rhombohedral CdPb3Se3Te [R3m] by DFT (PBEsol) => lowest zone-center optical phonon frequency (negative if imaginary) 32.00 cm⁻¹, relative permittivity ε_r (electronic contribution, averaged over directions) 13.38, zero-frequency electronic refractive index (directional average) 3.658
monoclinic ordered PbS0.25Se0.5Te0.25 [P2/m], biaxially strained by -1.6% in the (001) plane by GFN1-xTB (tight binding) => lowest zone-center optical phonon frequency (negative if imaginary) -89.17 cm⁻¹
tetragonal BaPt2Cu2 [I4/mmm] by SevenNet-0 (machine-learned potential) => lowest zone-center optical phonon frequency (negative if imaginary) 14.21 cm⁻¹
wurtzite gallium(III) arsenide [P63mc], biaxially strained by +1.5% in the (11-20) plane by DFT (PBEsol) => lowest zone-center optical phonon frequency (negative if imaginary) 54.97 cm⁻¹
cubic WCu3 [Pm-3m], in the unit cell of WRu3 by HSE06 hybrid DFT => lowest zone-center optical phonon frequency (negative if imaginary) 120.1 cm⁻¹
C11b molybdenum digermanide by DFT (PBEsol) => lowest zone-center optical phonon frequency (negative if imaginary) 192.1 cm⁻¹
cubic PtNiAl2 [Fm-3m] by SevenNet-0 (machine-learned potential) => lowest zone-center optical phonon frequency (negative if imaginary) 10.86 cm⁻¹
indium(III) antimonide (InSb), biaxially strained by +2% in the (001) plane by DFT (PBEsol) => lowest zone-center optical phonon frequency (negative if imaginary) 168.4 cm⁻¹, orientation-averaged phonon thermal conductivity at 300 K 12.98 W m⁻¹ K⁻¹, κ_L perpendicular to c at 300 K 13.20 W m⁻¹ K⁻¹, lattice thermal conductivity parallel to c (300 K) 12.53 W m⁻¹ K⁻¹, average lattice thermal conductivity of the isotopically pure crystal at 300 K 13.05 W m⁻¹ K⁻¹ [expt.: unstrained InSb (F-43m): thermal conductivity = 15.9 W/(m K) (298 K), thermal conductivity = 0.165 W/(cm K) (298 K); unstrained InSb (sphalerite, F-43m): thermal conductivity = 16 W/(m K) (300 K)]